Simulation summary

(20-1)-oriented Sr2RhF8 surface (C2/m), terminated by F over F and Sr, from the bulk band edges
functional: r²SCAN
CBM depth below vacuum: 7.70 eV

PtO2 (P63mc), C on O's site, site 2b at 1/3 2/3 0.39
functional: r2SCAN+rVV10 with HSE06 band edges
remark: further charges may be stable
PL FWHM (300 K, hole capture, initial charge -1): 0.38 eV

pyrite-type SnO2 (Pa-3), interstitial O
functional: r2SCAN with HSE06 band edges
number of unpaired electrons per defect of charge +2: 2
number of unpaired electrons per defect of charge +1: 1
number of unpaired electrons per defect of charge 0: 0.00

(001)-oriented BaLa2Te4 surface (Cmcm), terminated by BaTe over Te, from the bulk band edges
functional: HSE06
ionization energy: 5.28 eV

Ba2Zr7O16 (R-3), Nb_Zr center, crystallographic site 3a located at 0, 0, 0
functional: DD-RSH-CAM
(0/+) charge transition level above the VBM: 4.78 eV
(0/+) charge transition level below the CBM: 1.71 eV
(-/0) charge transition level above the VBM: 5.30 eV
(-/0) charge transition level below the CBM: 1.19 eV
(2-/-) charge transition level above the VBM: 6.00 eV
(2-/-) charge transition level below the CBM: 0.49 eV

ordered Hf0.5Zr0.5O2 (Pc), Mg_Hf-La_Hf complex, ordered alloy
functional: HSE06
pairing energy ((La_Hf–Mg_Hf)[3-] from La_Hf[-] + Mg_Hf[2-], positive means attraction): -0.16 eV

beta-La2WO6, La_i center
functional: DD-RSH-CAM
(2+/3+) charge transition level above the VBM: 3.92 eV
(2+/3+) charge transition level below the CBM: 1.88 eV

hafnium tungstate (P213), Nb_W center, crystallographic site 4a located at 0.85, 0.85, 0.85
functional: r2SCAN with HSE06 band edges
remark: further charges may be stable
photoluminescence linewidth at 300 K for recombination of a conduction-band electron with the defect in charge state 0: 0.75 eV

bismuthyl nitrate (Pcca)
functional: r2SCAN+rVV10
E_exfol: 25.5 meV/Å²
E_exfoliation: 34 meV/atom
ionisation energy I of the free-standing layer: 8.70 eV

RbTmP4O12 (P21/c), F_O center, at (0.37, 0.03, 0.34) on a 4e lattice site
functional: r2SCAN with HSE06 band edges
remark: 4f levels left out
(-/+) charge transition level above the VBM: 4.72 eV
(-/+) charge transition level below the CBM: 2.85 eV

NaLi2CuBr4 (I-42m), Br vacancy
functional: r2SCAN+rVV10 with HSE06 band edges
remark: further charges may be stable
(-/+) charge transition level above the VBM: 2.65 eV
(-/+) charge transition level below the CBM: 1.38 eV

(110)-oriented LiIrSn4 surface (I4/mcm), terminated by Sn over LiIr
functional: r²SCAN
WF: 4.03 eV

zinc-blende gallium monoarsenide (F-43m), Zn_Ga center
functional: HSE06
remark: shallow levels aren't counted
lowest-energy charge state throughout the bandgap: -1 e

TlBi2Cl7 (P-1), (100) surface, ending in Cl over Tl (out of TlCl) and Cl
functional: r2SCAN+rVV10
surface energy σ: 0.21 J/m2

BaTi4(PO4)6 (R-3), (10-14) surface, ending in Ti2O4 over O, from the bulk band edges
functional: HSE06
CBM depth below vacuum: 4.09 eV

YGaS3 (Ama2)
functional: r2SCAN+rVV10
monolayer thickness between outermost atomic centers: 7.46 Å
interlayer d-spacing of the bulk: 10.36 Å
shortest distance between atoms in adjacent layers: 3.53 Å

monoclinic hafnium(IV) oxide (P21/c), H_i-Al_Hf complex
functional: HSE06
metastable (2-/-) charge transition level above the VBM: 3.17 eV
metastable (2-/-) charge transition level below the CBM: 2.52 eV

(310)-oriented Sr3Hg2 surface (P4/mbm), terminated by Hg over Sr
functional: r²SCAN
out-of-plane displacement of outer mercury atoms (positive away from the slab centre): -0.32 Å

(001)-oriented BaBi2O4 surface (C2/m), terminated by O over BaBi
functional: r2SCAN+rVV10
out-of-plane displacement of outer oxygen atoms (positive away from the slab centre): -0.24 Å

(110)-oriented AgFe(SO4)2 surface (C2/m), terminated by O over S and O, from the bulk band edges
functional: HSE06
CBM depth below vacuum: 7.36 eV

Cu2HgSiTe2Se2 (C2), Vac_Te center
functional: r2SCAN+rVV10 with HSE06 band edges
(-/0) charge transition level above the VBM: 0.50 eV
(-/0) charge transition level below the CBM: 0.34 eV

ordered In0.5Al0.5N (Pmc21), H_i center, growth conditions giving the lowest defect formation energy
functional: r2SCAN with HSE06 band edges
charge-state +1 formation energy (EF at the VB maximum): -0.38 eV
charge-state 0 formation energy (EF at the VB maximum): 2.10 eV
charge-state -1 formation energy (EF at the VB maximum): 4.77 eV

4H-carborundum, C_i-Cl_C complex
functional: r²SCAN
remark: Cl_C–C_i(+1) has rearranged away from the named sites
pairing energy ((Cl_C–C_i)[+] from Cl_C[+] + C_i[0], positive means attraction): 3.89 eV

(11-2)-oriented CaMnF5 surface (C2/c), terminated by F over F and F, from the bulk band edges
functional: r2SCAN+U
CBM depth below vacuum: 5.42 eV